{"formula": "monoclinic Ga8AlInAs2P8", "sg": "C2", "xc": "HSE", "remark": "doubtful: it includes the strain energy of another functional's geometry", "mixing energy relative to Ga4AlAsP4 and Ga4InAsP4 in the Imm2 structure [meV/atom]": -0.513}